Computed values

Q: What does r2SCAN meta-GGA give for cubic Ru2FePb (space group Fm-3m)?
A: The enthalpy of formation is 0.26 eV atom⁻¹.

Q: What does DFT-LDA give for CuTiO2 (space group R3m) (remark: doubtful: it includes the strain energy of another functional's geometry)?
A: The enthalpy of formation is -2.05 eV atom⁻¹.

Task: estimate the MS2 result for hexagonal SbNbBi2I2 (space group P-6m2) (remark: doubtful: it includes the strain energy of another functional's geometry).
Answer: enthalpy of formation 0.15 eV atom⁻¹

Task: estimate the PBE+U result for Eu3Ir4Ge16 (space group I4/mmm).
Answer: enthalpy of formation -0.34 eV atom⁻¹